Computed values

## Si3Ge (space group Imm2)
DFT (PBE) results
V/N: 21.3 Å^3/atom

## Ge6SeTe5 (space group Cm), neutral tellurium vacancy (V_Te) (site 1 of 5), 36 atoms per supercell, pure elements as reference
DFT (PBEsol) results
formation energy E_f: 2.31 eV

## Al3Hf2 (space group Fdd2), neutral aluminum interstitial (Al_i), 30 atoms per supercell
r2SCAN meta-GGA results
largest displacement magnitude among host-lattice atoms: 0.955 Å

## α-SnO (space group P4/nmm), sheet, 4 layers
PBE+D3(BJ) results
mean nearest-neighbour (NN) spacing: 2.242 Å
thickness excluding van der Waals radii: 16.70 Å
average interlayer spacing: 4.785 Å

## Ge, substitutional arsenic impurity (As_Ge), 1/32 substitution
DFT (PBEsol) results
substitutional energy: 0.59 eV

## Ga3As2PO12 (space group C2)
DFT (PBEsol) results
static dielectric constant κ: 6.3

## NbReB4 (space group P-6m2)
DFT-LDA results
density of states within about 0.4 eV of the Fermi energy: 0.295 states/eV per atom

## Al2CS (space group R3m), nitrogen at the carbon position (N_C), ε_biaxial = -3.6%, strain plane (0001) in the ordered-cell basis, doping level 1/7
PET-OMat-S+D3(BJ) (machine-learned potential) results
substitutional energy: -2.51 eV

## AlSc2N3(10-10) slab (space group P-3m1), 13.4 Å slab
MS2 results
EA: 2.94 eV

## Al3Ga3P2As3Sb (space group Cm)
PET-MAD-S 1.6 (machine-learned potential) results
formation energy from the elements: -0.48 eV per atom

## Cd2HgS2Se (space group P3m1), (11-20) surface, 8.6 Å film
DFT (PBE) results
surface energy: 0.23 J/m^2

## GaIn4As5(100) slab (space group Imm2), 6.5 Å slab
DFT (PBE) results
ionization potential: 4.93 eV